First-principles data

gaseous Zr(OH)4; PBE0-D3(BJ); Zr-O distance (centre to ligand) 1.932 Å; intrinsic atomic orbital charge on the central Zr 1.70 e; Bader charge on the central Zr 2.70 e
first TS of Zr-O cleavage (ZrO2 cluster model Zr(OH)3-OZr(OH)3, etchant HF with H3O⁺, aqueous), 3 further explicit waters, etchant at 1 mol/L, its parts already together, a path on which the metal first binds the new group; at this point: Zr-F forms; B3LYP-D4/C-PCM; Zr-O distance (bond to the leaving group) 2.131 Å; magnitude of the imaginary frequency 115 cm-1; Zr-F distance (forming bond) 3.049 Å; angle between the forming bond and the bond to the leaving group 76 degrees
the transition state in the aqueous cleavage of the Zr-O bond of ZrF3-OZr(OH)3 (a cluster model of ZrO2) by acid hydrolysis with H3O⁺, 3 further explicit waters, etchant at 1 mol/L, hydrolysis; at this point: Zr-O breaks; B3LYP-D4/C-PCM; Zr-O distance (bond to the leaving group) 3.227 Å; magnitude of the imaginary frequency 138 cm-1
the third transition state in the aqueous cleavage of the Zr-O bond of Zr(OH)3-OSi(OH)3 (a cluster model of a silicate of Zr) by H3PO4, 3 further explicit waters, etchant at 1 mol/L, a path on which the metal first binds the new group; at this point: Zr-O breaks; B3LYP-D4/C-PCM; Zr-O distance (bond to the leaving group) 3.181 Å; magnitude of the imaginary frequency 92 cm-1
the intermediate in the aqueous cleavage of the Zr-O bond of Zr(OH)2F-OZr(OH)3 (a cluster model of ZrO2) by F⁻, 3 further explicit waters, etchant at 1 mol/L, a path on which the metal first binds the new group; at this point: with the bond whole and a new group other than water on the metal; B3LYP-D4/C-PCM; Zr-O distance (bond to the leaving group) 2.222 Å